splitting of adsorbed O2 into 2 adsorbed oxygen atoms on the ruthenium (0001) surface bearing 2.5 acetylacetonate groups per square nanometer, 1.59 nm² cell, acac: acetylacetonate by harmonic transition-state theory on rev-vdW-DF2 (remark: this method missed its lab check on clean surfaces' barriers; an adsorbed state may be short-lived; the barrier may be far too high, as the top wasn't joined to the reactant; no saddle, as the path falls straight to the products) => log10(k_1/s⁻¹), forward step, T = 200 °C 8.8, log10(k_1/s⁻¹), forward step, T = 300 °C 9.5, log10(k_1/s⁻¹), forward step, T = 400 °C 10.0
the reaction Mo(cyclo[CCHCHCHCHCH])* → Mo* + cyclo[CCHCHCHCHCH]* on Mo(111) by harmonic transition-state theory on rev-vdW-DF2 (remark: this method missed its lab check on barriers; no saddle was found on the path) => log10(k_1/s⁻¹), forward step, T = 200 °C 3.1, log10(k_1/s⁻¹), forward step, T = 300 °C 5.1, log10(k_1/s⁻¹), forward step, T = 400 °C 6.6, base-10 logarithm of the per-site reverse rate constant in s⁻¹ at 300 °C and unit coverages 10.0